Simulation summary

copper gold fluoride CuAuF4 (C2/m) by r2SCAN+rVV10 -> largest single-site spin moment (m_max) 0.686 μB
rutile chromium(IV) oxide (P4_2/mnm) by hybrid DFT (HSE06) (remark: not the ground state) -> largest single-site spin moment (m_max) 1.751 μB